First-principles data

When the In2AsP (1 1 2) surface in P-4m2 (In2AsP termination above In2AsP, from the bulk band edges) is calculated with DFT-HSE06, the electron affinity is 4.48 eV.

We ran DFT-HSE06 on the point defect N_O in BaTe4O9 in C2/c (crystallographic site 8f, atomic coordinates (0.01, 0.5, 0.06)) (remark: further charges may be stable) and found that its trap level Et − Ev (+3/-1) is 1.26 eV and its trap depth Ec − Et (+3/-1) is 3.04 eV.

We ran DFT-HSE06 on the point defect F_Se in Nb2Pd3Se8 in Pbam (4h position, fractional coordinates 0.07, 0.38, 0.5) and found that its trap level Et − Ev (+1/0) is 0.69 eV and its donor ionization energy (+1/0) is 0.31 eV.

When CrSe3 in P21/c is calculated with r²SCAN+rVV10, the exfoliation energy is 20.5 meV Å⁻², the E_exfol/atom is 70 meV per atom, the ionization potential (IP) of the isolated layer is 5.95 eV and the electron affinity EEA of the free-standing monolayer is 4.87 eV.

We ran DFT-r2SCAN on the (100) surface of SrNiIn4 in Cmcm (ending in SrNiIn4 over SrNiIn4) and found that its outward shift δz of outer Sr atoms with respect to mid-slab is 0.13 Å and its outward shift δz of outer Ni atoms with respect to mid-slab is -0.20 Å.

We ran r²SCAN with HSE06 band edges on Pm on Y's site in YOF in Pnma (in the growth that favours it most) (remark: further charges may be stable) and found that its formation energy at the VBM for charge state 0 is 0.14 eV, its formation energy at the VBM for charge state -1 is 6.28 eV, its formation energy at the VBM for charge state -2 is 12.55 eV, its formation energy at the VBM for charge state -3 is 18.77 eV and its formation energy at the VBM for charge state -4 is 25.15 eV.

We ran DFT-r2SCAN on the Mg14CdZnO16 (1 0 0) surface in Pmmm (Mg6CdZnO8 termination above Mg8O8, from the bulk band edges) and found that its electron affinity is 0.79 eV.

When the point defect O_i in high-temperature monoclinic BiPO4 (growth conditions giving the lowest defect formation energy) is calculated with r²SCAN with HSE06 band edges (remark: further charges may be stable), the defect formation enthalpy with the Fermi energy at midgap is 2.53 eV.